Computed values

compound & system & theory & remark & zinc-67 quadrupolar coupling C_Q [MHz] \\
\hline
a-GaZnO (Ga:Zn = 2:1) & Zn atom (bonded to 4 O; 3.45 Å from the defect) at an O vacancy with one H 2.6 Å away (charge -1; as H on metal; the missing O was bonded to 3 Ga; the metals nearest to the vacant site are Ga at 1.4 Å, Ga at 1.6 Å, Ga at 2.2 Å, Ga at 3.4 Å and Zn at 3.4 Å) & HSE06 on r2SCAN geometries & such values missed their lab check; a learned potential made the glass; metals trap two of the electrons & -19.5 \\
non-crystalline In–Ga–Zn oxide with [In]:[Ga]:[Zn] = 1:2:1 & Zn atom (bonded to 4 O; 3.10 Å from the defect) at an O vacancy holding one H (charge +1; as H on metal; the missing O was bonded to 1 In and 2 Ga; nearest metals Ga at 1.7 Å, In at 2.7 Å, Ga at 2.9 Å, Ga at 3.0 Å and Zn at 3.1 Å) & HSE06 on r2SCAN geometries & such values missed their lab check; a learned potential made the glass & -30.0 \\